Calculated properties

Q: What does HSE06 on r²SCAN+rVV10 geometries give for the perovskite polymorph of KNbO$_{3}$ ((001) film at +2% biaxial strain, space group Amm2) (remark: not checked against measurements)?
A: The calculated band gap is 3.56 eV.

Task: estimate the ωB97X-D3(BJ) result for gaseous SiCpH2⁻ (singlet, rearranged, anion of: (cyclopentadienyl)dihydridosilicon).
Answer: Hirshfeld charge on the Si atom -0.20 e

Task: estimate the r²SCAN ΔSCF on r²SCAN+rVV10 geometries result for a surface C atom (bonded to 3 H, and to C of the adsorbate; 0.8 Å below the adsorbate-free surface's top heavy atom) beside reacted C2H4 (turned into C3H7 (with CH3 from the slab, on Si)) on amorphous SiO$_{2}$ with 4.1 Si-CH$_{3}$ groups/nm² (coverage 0.69 per nm²) (remark: its lab check passed, but had no case like this; one small patch, and a learned potential made the glass; other products may be lower).
Answer: core-level C 1s binding energy (from the vacuum level of the adsorbate-free surface, calibrated to one measured line) 289.53 eV

Task: estimate the harmonic transition-state theory on rev-vdW-DF2 result for the reaction Mo(C6H6)2* → Mo(cyclo[CCHCHCHCHCH])(C6H6)* + H* on Mo(110) precovered with 4.6 H per nm² (1.75 nm² cell) (remark: this method missed its lab check on clean surfaces' barriers; may be too fast, as any rise to the separated fragments isn't counted).
Answer: log10 of the forward rate constant in s⁻¹ (200 °C) 6.4, log10 of the forward rate constant in s⁻¹ (300 °C) 7.5 and log10 of the forward rate constant in s⁻¹ (400 °C) 8.4